Computed values

Q: What does HSE06 + SOC give for electrons in BaSiO3 (space group R-3m)?
A: The thermoelectric power at 900 K and a carrier density of 1e+18 cm⁻³ is -533 μV/K, the thermoelectric power at 900 K and a carrier density of 1e+19 cm⁻³ is -337 μV/K and the thermoelectric power at 900 K and a carrier density of 1e+20 cm⁻³ is -158 μV/K.

Task: estimate the HSE06 + SOC result for hole transport in Cd2Ge2As3P (space group C2).
Answer: thermoelectric power at 900 K and a carrier density of 1e+18 cm⁻³ 582 μV/K, thermoelectric power at 900 K and a carrier density of 1e+19 cm⁻³ 407 μV/K, thermoelectric power at 900 K and a carrier density of 1e+20 cm⁻³ 234 μV/K and thermoelectric power at 900 K and a carrier density of 1e+21 cm⁻³ 106 μV/K

Q: What does HSE06 hybrid DFT give for n-type carriers in TmPb2SbO6 (space group R-3)?
A: The thermoelectric power at 900 K and a carrier density of 1e+18 cm⁻³ is -624 μV/K, the thermoelectric power at 900 K and a carrier density of 1e+19 cm⁻³ is -426 μV/K, the thermoelectric power at 900 K and a carrier density of 1e+20 cm⁻³ is -234 μV/K and the thermoelectric power at 900 K and a carrier density of 1e+21 cm⁻³ is -83 μV/K.

Q: What does r2SCAN + SOC give for n-type carriers in alpha-V2Sr2O7 (remark: The electrons are so heavy that they may hop rather than move in bands, which the calculation assumes)?
A: The thermoelectric power at 900 K and a carrier density of 1e+18 cm⁻³ is -818 μV/K, the thermoelectric power at 900 K and a carrier density of 1e+19 cm⁻³ is -620 μV/K, the thermoelectric power at 900 K and a carrier density of 1e+20 cm⁻³ is -422 μV/K and the thermoelectric power at 900 K and a carrier density of 1e+21 cm⁻³ is -223 μV/K.